{"compound": "quartz (silicon(IV) oxide)", "space_group": "No. 154", "system": "complex formed by a C substitutional on O and an interstitial Li atom (C_O–Li_i), total magnetization (μB): 1 for q = +2, 2 for q = +1, metastable minimum for q = +1", "method": "HISS", "remark": "one charge is never the lowest (negative U); the pair isn't bound at some charges; from an extrapolated curve; such values missed their lab check", "relaxation energy (charge +1, from the geometry of charge +2) [eV]": 3.82}
{"compound": "monoclinic hafnium(IV) oxide", "system": "complex formed by a C substitutional on O and an O vacancy defect (CO–VO), first O site 4-coordinate by Hf, mean 2.20 Å, second O site 4-coordinate by Hf, mean 2.20 Å, spin-only moments 1 μB (charge -1) and 0 μB (charge -2), charge -1 in a higher-lying local minimum", "method": "DFT-r2SCAN", "remark": "such values missed their lab check", "relaxation energy (charge -1, from the geometry of charge -2) [eV]": 0.85, "Huang Rhys factor (charge -1, from the geometry of charge -2)": 26, "effective phonon energy (charge -1, along the -1/-2 configuration coordinate) [meV]": 25, "relaxation energy (charge -2, from the geometry of charge -1) [eV]": 0.81, "Huang Rhys factor (charge -2, from the geometry of charge -1)": 24, "effective phonon energy (charge -2, along the -1/-2 configuration coordinate) [meV]": 25}
{"compound": "alpha-aluminum(III) oxide", "system": "interstitial Fe atom (Fe_i), total magnetization (μB): 0 for q = +2, 1 for q = +1, metastable minimum for q = +1", "method": "DD-r2SCAN", "remark": "the spin is unsure; a lower electronic state was found; such values missed their lab check", "relaxation energy (charge +2, from the geometry of charge +1) [eV]": 1.73, "Huang Rhys factor (charge +2, from the geometry of charge +1)": 20, "effective phonon energy (charge +2, along the +2/+1 configuration coordinate) [meV]": 80, "relaxation energy (charge +1, from the geometry of charge +2) [eV]": 1.77, "Huang Rhys factor (charge +1, from the geometry of charge +2)": 21, "effective phonon energy (charge +1, along the +2/+1 configuration coordinate) [meV]": 79}
{"compound": "β-trisilicon tetranitride", "system": "complex formed by a Ti substitutional on Si and a N vacancy defect (TiSi–VN), on N bonded to 3 Si at 1.73 Å on average, magnetization 0 μB per cell at charge -1 and 1 μB per cell at charge -2, not the lowest-energy form at charge -2", "method": "DFT-HSE06", "remark": "such values missed their lab check", "relaxation energy (charge -1, from the geometry of charge -2) [eV]": 0.64, "Huang Rhys factor (charge -1, from the geometry of charge -2)": 8.7, "effective phonon energy (charge -1, along the -1/-2 configuration coordinate) [meV]": 60, "relaxation energy (charge -2, from the geometry of charge -1) [eV]": 0.64, "Huang Rhys factor (charge -2, from the geometry of charge -1)": 8.9, "effective phonon energy (charge -2, along the -1/-2 configuration coordinate) [meV]": 60}
{"compound": "diamond cubic Si", "space_group": "Fd-3m", "system": "Au on Si's site next to interstitial vanadium (V, which isn't a vacancy), net spin 2 μB at charge 0 and 3 μB at charge -1", "method": "DD-r2SCAN", "remark": "such values missed their lab check", "relaxation energy (charge 0, from the geometry of charge -1) [eV]": 0.07, "Huang Rhys factor (charge 0, from the geometry of charge -1)": 3.3, "effective phonon energy (charge 0, along the 0/-1 configuration coordinate) [meV]": 22, "relaxation energy (charge -1, from the geometry of charge 0) [eV]": 0.09, "Huang Rhys factor (charge -1, from the geometry of charge 0)": 3.9, "effective phonon energy (charge -1, along the 0/-1 configuration coordinate) [meV]": 24}
{"compound": "4H-SiC", "space_group": "P63mc", "system": "Cl on C's site next to interstitial H, on the quasi-cubic site of C, net spin 1 μB at charge +1 and 0 μB at charge 0, in a metastable form at charge 0", "method": "DFT-r2SCAN", "remark": "depends on the cell's size; such values missed their lab check", "relaxation energy (charge +1, from the geometry of charge 0) [eV]": 0.43, "Huang Rhys factor (charge +1, from the geometry of charge 0)": 7.7, "effective phonon energy (charge +1, along the +1/0 configuration coordinate) [meV]": 50, "relaxation energy (charge 0, from the geometry of charge +1) [eV]": 0.28, "Huang Rhys factor (charge 0, from the geometry of charge +1)": 4.8, "effective phonon energy (charge 0, along the +1/0 configuration coordinate) [meV]": 47}
{"compound": "zinc blende gallium monoarsenide", "space_group": "No. 216", "system": "Pt substitutional on Ga (PtGa)", "method": "r2SCAN with HSE06 band edges", "remark": "unreliable, as a larger cell changes the relaxation energy greatly", "relaxation energy (hole capture at charge -1) [eV]": 0.14}
{"compound": "rutile titanium(IV) oxide", "space_group": "No. 136", "system": "vanadium substitutional on Ti, M_tot = 1 μ_B at q = 0, M_tot = 2 μ_B at q = -1", "method": "DFT-r2SCAN", "remark": "depends on the cell's size; such values missed their lab check", "relaxation energy (charge 0, from the geometry of charge -1) [eV]": 0.76, "Huang Rhys factor (charge 0, from the geometry of charge -1)": 20, "effective phonon energy (charge 0, along the 0/-1 configuration coordinate) [meV]": 29, "effective phonon energy (charge -1, along the 0/-1 configuration coordinate) [meV]": 24}
{"compound": "beta-Ga2O3", "space_group": "C2/m", "system": "C on O's site next to interstitial H, on the O site with 3 Ga neighbours at a mean 1.91 Å, net spin 0 μB at charge +3 and 1 μB at charge +2, in a metastable form at charge +3", "method": "DFT-r2SCAN", "remark": "it has rearranged away from the named sites; one charge is never the lowest (negative U); such values missed their lab check", "relaxation energy (charge +3, from the geometry of charge +2) [eV]": 2.08}
{"compound": "wurtzite AlN", "space_group": "P63mc", "system": "As on Al's site, net spin 1 μB at charge -1 and 0 μB at charge -2", "method": "HISS", "remark": "one charge is never the lowest (negative U); such values missed their lab check", "relaxation energy (charge -1, from the geometry of charge -2) [eV]": 0.99, "Huang Rhys factor (charge -1, from the geometry of charge -2)": 19, "effective phonon energy (charge -1, along the -1/-2 configuration coordinate) [meV]": 46, "relaxation energy (charge -2, from the geometry of charge -1) [eV]": 1.08, "Huang Rhys factor (charge -2, from the geometry of charge -1)": 21, "effective phonon energy (charge -2, along the -1/-2 configuration coordinate) [meV]": 46}
{"compound": "hexagonal gallium mononitride", "system": "complex formed by a Li substitutional on Ga and an interstitial F atom (Li_Ga–F_i), M_tot = 0 μ_B at q = -1, M_tot = 1 μ_B at q = -2", "method": "DFT-r2SCAN", "remark": "a lower electronic state was found; such values missed their lab check", "relaxation energy (charge -1, from the geometry of charge -2) [eV]": 1.30}